Computed values

Crystal, Space group, Theory, Result
HgN2Br2, C2/m, r2SCAN+rVV10, V_zz at the Hg nucleus -46.6 ×10²¹ V/m²; Hg quadrupolar asymmetry parameter η_Q 0.09; Hg quadrupolar coupling constant C_Q (absolute value) 436 MHz; highest ν_NQR(Hg) 218 MHz
Zr2Nb2Pt, I4/mmm, r²SCAN, V_zz at the Pt nucleus -26.3 ×10²¹ V/m²; Pt quadrupolar asymmetry parameter η_Q 0.00
Ti2MoIr, P4/mmm, r²SCAN, V_zz at the Ir nucleus 24.4 ×10²¹ V/m²; Ir quadrupolar asymmetry parameter η_Q 0.00; Ir quadrupolar coupling constant C_Q (absolute value) 482 MHz; highest ν_NQR(Ir) 241 MHz
ZnFeIrO6, P-31c, r2SCAN+U, V_zz at the Ir nucleus -8.00 ×10²¹ V/m²; Ir quadrupolar asymmetry parameter η_Q 0.66; Ir quadrupolar coupling constant C_Q (absolute value) 158 MHz; highest ν_NQR(Ir) 84.5 MHz
PuAu2Zn3, P6/mmm, r²SCAN, V_zz at the Au nucleus -12.9 ×10²¹ V/m²; Au quadrupolar asymmetry parameter η_Q 0.00; Au quadrupolar coupling constant C_Q (absolute value) 171 MHz; highest ν_NQR(Au) 85.3 MHz
Pd4CuAu4, I4/mmm, r²SCAN, V_zz at the Au nucleus -4.91 ×10²¹ V/m²; Au quadrupolar asymmetry parameter η_Q 0.10
KHgAsO4, I-4, r²SCAN, V_zz at the Hg nucleus 16.1 ×10²¹ V/m²; Hg quadrupolar asymmetry parameter η_Q 0.00
KPb2OsO6, P2_1/c, r²SCAN, V_zz at the Os nucleus 5.85 ×10²¹ V/m²; Os quadrupolar asymmetry parameter η_Q 0.59; Os quadrupolar coupling constant C_Q (absolute value) 122 MHz; highest ν_NQR(Os) 64.2 MHz
TlCe2Se6, Immm, r2SCAN+rVV10, V_zz at the Tl nucleus 3.54 ×10²¹ V/m²; Tl quadrupolar asymmetry parameter η_Q 0.56
Pt2Cu3Zn8, C2/m, r²SCAN, V_zz at the Pt nucleus 24.7 ×10²¹ V/m²; Pt quadrupolar asymmetry parameter η_Q 0.37
V4AuC2As, P-6m2, r²SCAN, V_zz at the Au nucleus -21.3 ×10²¹ V/m²; Au quadrupolar asymmetry parameter η_Q 0.00; Au quadrupolar coupling constant C_Q (absolute value) 282 MHz; highest ν_NQR(Au) 141 MHz; V_zz at the C nucleus 0.14 ×10²¹ V/m²
Ba12Pd5In, Immm, r²SCAN, V_zz at the In nucleus -0.83 ×10²¹ V/m²; In quadrupolar asymmetry parameter η_Q 0.95; In quadrupolar coupling constant C_Q (absolute value) 15.5 MHz; highest ν_NQR(In) 2.38 MHz